hydroxylated wurtzite ZnO(0001) with a bridging OH density of 5.6 × 10¹⁴ cm⁻², surface Zn atom (bonded to 3 O, and to N of the adsorbate; 1.2 Å below the adsorbate-free surface's top heavy atom) beside the adsorbed product of the step O-Ga(NMe2)2* + H2O → O-Ga(NMe2)(OH)* + HNMe2 (earlier: Ga(NMe2)3 monomer binds at O-H and loses NMe2 as HNMe2), surface coverage 0.92 nm⁻²
functional: r²SCAN+rVV10
remark: the slab has an unscreened polarization field; the product may have lower forms
shortest Zn–O bond: 1.96 Å
distance from Zn to its farthest bonded O neighbor: 2.04 Å
interatomic distance of the Zn-N bond (substrate to adsorbate): 2.03 Å